Calculated properties

Q: What does r2SCAN meta-GGA give for a Ga atom (with a share of the trapped electrons; neighbours O at 1.86, 1.86 and 1.94 Å; nearest metal Ga at 2.46 Å; 3.51 Å from the defect) at an O vacancy holding one H (charge -1; as H on metal; the missing O was bonded to 2 In and 2 Zn; nearest metals In at 2.0 Å, Zn at 2.0 Å, In at 2.5 Å, Zn at 2.8 Å and Ga at 3.6 Å) in amorphous InGaZnO$_{4}$ (remark: not checked against measurements; a learned potential made the glass; it may ionize in a larger cell; metals trap two of the electrons, and in HSE06 such forms are almost never as stable as charge +1; without the cell's charged background, about 0.2 eV higher per unit of positive charge; with the core hole its sign may differ)?
A: The Ga 1s XPS binding energy shift (initial-state approximation) referenced to the mean of all Ga sites in the defect-free film is -0.49 eV and the ΔE$_{B}$(Ga 1s, initial state) with respect to the same site in the defect-free cell is -0.31 eV.